{"formula": "Al3NiRu", "sg": "No. 107", "case": "neutral Ru antisite on the Ni site, 25-atom supercell, referenced to the pure elements", "xc": "MACE-MPA-0 (machine-learned potential)", "defect formation energy [eV]": -0.27}